## hexagonal LiZnSb, (10-10) face, 7.7 Å film
SCAN results
ionization energy: 4.21 eV

## Zn4SSe3 (R3m, No. 160), (11-20) face, 7.9 Å film
PBEsol results
ionization energy: 5.78 eV

## SiSSe, two-dimensional crystal
PBE results
remark: doubtful
ionization energy: 6.00 eV

## PbCdSSe (R3m, No. 160), (11-20) face, 10.4 Å film
PBE results
ionization energy: 5.17 eV

## wurtzite AlN, (10-10) face, 8.1 Å film
PBEsol results
ionization energy: 5.78 eV
observed: AlN (P63mc): ionisation energy 9.5 eV (air-exposed epitaxial film, unchanged after sputter and anneal, synchrotron ARUPS)

## CuPt-ordered InGaAs2, (11-20) face, 6.3 Å film
HSEsol results
ionization energy: 5.36 eV

## Al2CS (R3m), (11-20) surface, 8.7 Å film
PBEsol+D3(BJ) results
ionization energy: 4.64 eV

## Al6As5P (P31m, No. 157), (10-10) face, 18.1 Å film
SCAN results
ionization energy: 5.61 eV